Simulation summary

We ran r2SCAN with HSE06 band edges on a La-on-Nb antisite in monoclinic Ca2LaNbO6 (Pc) (at the chemical potential limit most favorable to the defect) and found that its formation energy at the VBM for charge state +2 is 2.11 eV, its formation energy at the VBM for charge state -1 is 6.01 eV and its formation energy at the VBM for charge state -2 is 7.70 eV.

We ran r2SCAN with spin–orbit coupling on orthorhombic VPd4Pt3 (Immm) and found that its m_orb(V) for M ∥ [−0.35 1 0] is 0.039 μ_B.

When orthorhombic Mg2Pd3Au (Cmmm) is calculated with r2SCAN, the absolute value of the nuclear quadrupole coupling constant of gold is 132 MHz and the highest zero-field quadrupole resonance frequency of the Au nuclei is 68.5 MHz.

We ran r2SCAN with spin–orbit coupling on monoclinic CoNi2Pt8 (C2/m) and found that its orbital magnetic moment of cobalt with spins along the b axis is 0.045 μ_B, its orbital magnetic moment of nickel with spins along the b axis is 0.009 μ_B, its m_orb(Co) for M ∥ [0.22 0 1] is 0.052 μ_B and its m_orb(Ni) for M ∥ [0.22 0 1] is 0.026 μ_B.